1. OH/H-terminated Ge(100)-(2×1) (one of each per dimer, all OH on the same side of the dimer row), band of the Ge-O stretch of O bonded to Ge and Mo (mixed with the skeletal bend at Mo bonded to Cl and three O; one mode per cell) at the reacting site after the step O-H* + MoO2Cl2 → O-MoO2Cl* + HCl, 1.3 nm² surface cell: r2SCAN+rVV10 (remark: not checked against measurements; this method's intensities are noisy on Si and Ge, and weak ones by twofold or more; the product may have lower forms) infrared intensity (per cell, field normal to the surface) 0.7 km/mol
2. H-terminated Si(110) (apart from the reaction site), band of the antisymmetric deformation of SiH3 bonded to Ge (2 modes per cell) at the reacting site after the step SiH4(g) → SiH3* + H* (at two bonded surface atoms (bare Ge and bare Ge)), 1.3 nm² surface cell: r2SCAN+rVV10 (remark: not checked against measurements; this method's intensities are noisy on Si and Ge, and weak ones by twofold or more; the product may have lower forms) infrared intensity (per cell, field normal to the surface) 3.4 km/mol
3. H-passivated Si0.5Ge0.5(100)-2×1 surface with one H atom per dimer atom, band of the bend of SiH bonded to three Ge (2 modes per cell) at the reacting site before the step Si-H* + SiMe3(NMe2) → Si-SiMe3* + HNMe2, 1.2 nm² surface cell: GGA-PBEsol (remark: not checked against measurements; one random arrangement of the alloy; rough, from few k-points) infrared intensity (per cell, summed over both in-plane directions) 690 km/mol
4. hydroxylated monoclinic ZrO2(-111), with 4.5 bridging OH per nm², band of the symmetric Si-C stretch of CH3 bonded to Si (one mode per cell) at the reacting site after the step O-H* + SiMe3(NMe2) → O-SiMe3* + HNMe2, 1.3 nm² cell: rev-vdW-DF2 (remark: not checked against measurements; the product may have lower forms) infrared intensity (per cell, field normal to the surface) 0.2 km/mol
5. a-SiO2 surface at a coverage of 4.1 OH/nm², band of the O-H stretch of weakly hydrogen-bonded OH bonded to Si (3 modes per cell) at the reacting site after the step O-H* + HfCl4 → O-HfCl3* + HCl, 1.5 nm² surface cell: r2SCAN+rVV10 (remark: not checked against measurements; one small patch, and a learned potential made the glass; the product may have lower forms) infrared intensity (per cell, field normal to the surface) 230 km/mol
6. β-Si3N4(0001) with 6.0 NH2 and 6.0 NH per nm², band of the bend of NH bonded to two Si (mixed with the antisymmetric Si-N stretch of NH bonded to two Si; the higher in wavenumber of 2 such; one mode per cell) at the reacting site after the step N-H* + MoCl5 → N-MoCl4* + HCl, 1.5 nm² cell: GGA-PBEsol (remark: not checked against measurements; the product may have lower forms) infrared intensity (per cell, field normal to the surface) 16 km/mol
7. AlN(0001), with OH on three in four of the top Al atoms and H2O on the rest, band of the wag of OH2 bonded to Al (the higher in wavenumber of 2 such; 2 modes per cell), 1.0 nm² cell: r2SCAN+rVV10 (remark: not checked against measurements; the slab has an unscreened polarization field; noisy force constants) infrared intensity (per cell, field normal to the surface) 280 km/mol
8. pristine m-HfO2(-111) surface, band of the symmetric C-H stretch of CH3 bonded to N (one mode per cell) at the reacting site after the step SiMe3(NMe2) → SiMe3* + NMe2*, 1.3 nm² surface cell: GGA-PBEsol (remark: not checked against measurements; the product may have lower forms; rough, from few k-points) infrared intensity (per cell, summed over both in-plane directions) 46 km/mol
9. hydroxyl-terminated α-Al2O3(0001) (15.3 μ-OH/nm²), band of the C-C stretch of CH3 bonded to C (one mode per cell) at the reacting site after the step O-H* + Hf(MeCp)2Me(OMe) → O-Hf(MeCp)2(OMe)* + CH4, 1.4 nm² surface cell: r2SCAN+rVV10 (remark: not checked against measurements; the product may have lower forms) infrared intensity (per cell, field normal to the surface) 0.0 km/mol
10. (0001) face of 4H-SiC with each surface silicon capped by a single hydrogen atom, band of the Hf-Cl stretch of Cl bonded to Hf (mixed with the motion of the slab's own bonds; 2 modes per cell) at the reacting site after the step Si-H* + HfCl4 → Si-HfCl3* + HCl, 1.0 nm² surface cell: GGA-PBEsol (remark: not checked against measurements; the product may have lower forms; less sure, as it couples to atoms that were held; rough, from few k-points) infrared intensity (per cell, summed over both in-plane directions) 130 km/mol
11. bare Ru(0001), band of the in-plane vibration of H bonded to three Ru (2 modes per cell) at the reacting site before the step Cl* + H* → HCl (earlier: HCl dissociates at a bond to H), 1.0 nm² cell: r2SCAN+rVV10 (remark: not checked against measurements) infrared intensity (per cell, field normal to the surface) 0.0 km/mol